Simulation summary

crystal; symmetry; system; method; remark; density of states within about 0.2 eV of the Fermi energy [states/eV per atom]
LaIrGe₃; I4mm; -; DFT-PBE; -; 0.316
(0001)-oriented TaGe₂ surface; P6₂22; slab thickness = 11.2 Å; rVV10; doubtful: the cell's symmetry or starting geometry may have kept it from a lower structure; 0.711